Task: estimate the r2SCAN result for La4Cu2O [No. 139].
Answer: mean Bader basin volume (La) 26.2 Å³, mean Bader basin volume (Cu) 30.5 Å³ and mean Bader basin volume (O) 12.8 Å³

Task: estimate the r2SCAN result for La3Pt4Ge2 [No. 12].
Answer: mean Bader basin volume (La) 21.2 Å³, mean Bader basin volume (Pt) 25.8 Å³ and mean Bader basin volume (Ge) 19.7 Å³

Task: estimate the r2SCAN result for MnAl2Si [No. 194].
Answer: states at the Fermi level per eV per atom of its element (Mn 3d) 0.73, states at the Fermi level per eV per atom of its element (Al 3p) 0.11 and states at the Fermi level per eV per atom of its element (Si 3p) 0.14

Task: estimate the r2SCAN+rVV10 result for Zr2At3Cl3 [No. 38].
Answer: distance to the next valence band 1.91 eV

Task: estimate the r2SCAN result for MgPt2In [No. 25].
Answer: plasma frequency 7.15 eV, rms Fermi velocity 11.4 ×10⁵ m/s, resistivity times mean free path 11.1 ×10⁻¹⁶ Ω m², lowest plasma frequency 5.78 eV, highest plasma frequency 7.84 eV and resistivity times mean free path along best axis 9.27 ×10⁻¹⁶ Ω m²

Q: What does r2SCAN give for LuPd2Si2 [I4/mmm]?
A: The elastic constant (C11) is 205 GPa, the elastic constant (C12) is 84.2 GPa, the elastic constant (C13) is 130 GPa, the elastic constant (C33) is 239 GPa, the elastic constant (C44) is 65.2 GPa and the elastic constant (C66) is 43.0 GPa.

Q: What does r2SCAN give for Ag3MgF6 [No. 14]?
A: The mean Bader charge (Ag) is 0.95 e, the mean Bader charge (Mg) is 1.79 e and the mean Bader charge (F) is -0.77 e.

Q: What does r2SCAN give for VRu [No. 10]?
A: The electrons per atom (filled shells, V 3d) is 3.8, the band centre from the Fermi level (filled shells, V 3d) is -2.52 eV, the electrons per atom (filled shells, Ru 4d) is 7.3 and the band centre from the Fermi level (filled shells, Ru 4d) is -3.19 eV.

Task: estimate the r2SCAN+rVV10 result for Sr2HgAsP [Cmc21].
Answer: electrons per atom (filled shells, Hg 5d) 9.9, band centre from the valence band top (filled shells, Hg 5d) -7.35 eV, electrons per atom (filled shells, As 4s) 1.8, band centre from the valence band top (filled shells, As 4s) -10.06 eV, electrons per atom (filled shells, As 4p) 4.7 and band centre from the valence band top (filled shells, As 4p) -1.61 eV

Task: estimate the r2SCAN result for KNaGdNbO5 [No. 129].
Answer: electron mass (in the ab plane) 0.78 m_e and electron mass (along c) 1.1 m_e

Task: estimate the r2SCAN result for TiTaCr4 [No. 216] (remark: metallic, and in good metals electrons carry most of the heat).
Answer: bulk over shear modulus 2.61, longitudinal sound speed 6.30 km/s, transverse sound speed 3.17 km/s, mean sound speed 3.56 km/s, Debye temperature 446 K and minimum lattice thermal conductivity 1.2 W/(m K)

Task: estimate the r2SCAN+rVV10 result for Cs2RbCa2Cl7 [No. 139].
Answer: formation energy -2.60 eV/atom

Q: What does r2SCAN give for BaCu2Ga3 [No. 63] (remark: metallic, and in good metals electrons carry most of the heat)?
A: The bulk over shear modulus is 1.56, the longitudinal sound speed is 4.45 km/s, the transverse sound speed is 2.62 km/s, the mean sound speed is 2.90 km/s, the Debye temperature is 326 K and the minimum lattice thermal conductivity is 0.77 W/(m K).

Q: What does r2SCAN give for Ag5Ga [No. 12]?
A: The interband ε2 (0.5 eV) is 51, the interband ε2 (0.75 eV) is 43, the interband ε2 (1 eV) is 36, the interband ε2 (1.25 eV) is 22, the interband ε2 (1.5 eV) is 13 and the interband ε2 (2 eV) is 7.8.

Q: What does r2SCAN give for BaRh2In [No. 194]?
A: The colour CIELAB (L*) is 74, the colour CIELAB (a*) is -2, the colour CIELAB (b*) is 1 and the colour CIELAB (C*) is 2.

Q: What does r2SCAN give for TmSc3(BO3)4 [No. 2]?
A: The nearest neighbours (B–O) is 1.37 Å, the nearest neighbours (Sc–O) is 2.09 Å and the nearest neighbours (Tm–O) is 2.22 Å.

Task: estimate the r2SCAN+rVV10 result for C6H10Br2Cl2CuN8 [P21/c].
Answer: mean Bader charge (Cu) 0.99 e, mean Bader charge (C) 0.52 e, mean Bader charge (N) -0.45 e, mean Bader charge (H) 0.13 e, mean Bader charge (Br) -0.58 e and mean Bader charge (Cl) -0.28 e

Q: What does r2SCAN give for Sr6NiAu2 [No. 148]?
A: The elastic constant (C15) is -2.6 GPa.

Q: What does r2SCAN+rVV10 give for LaCrC [No. 129]?
A: The computed band gap is 0.00 eV.

Task: estimate the r2SCAN result for Y4PtCu3 [No. 25].
Answer: reflectance (450 nm) 43 %, reflectance (550 nm) 53 %, reflectance (633 nm) 62 % and reflectance (650 nm) 63 %

Task: estimate the r2SCAN result for CeCu2Al5 [No. 71].
Answer: states at the Fermi level 0.32 per eV per atom

Q: What does r2SCAN+rVV10 give for ordered Rb0.5Na0.5ZnSb [No. 164]?
A: The gap slope with pressure is 19.4 meV/GPa, the computed gap slope with log volume is -0.47 eV, the computed least direct gap slope with log volume is -0.51 eV and the hydrostatic bulk modulus is 24.2 GPa.

Task: estimate the r2SCAN result for Ag12Sb4S13 [No. 217].
Answer: mean Bader charge (Ag) 0.43 e, mean Bader charge (Sb) 1.16 e and mean Bader charge (S) -0.76 e

Q: What does r2SCAN+rVV10 shifted to the HSE06 gap give for Ca4BiSbO [I4mm]?
A: The refractive index at 589 nm (across c) is 3.45 and the refractive index at 589 nm (along c) is 3.24.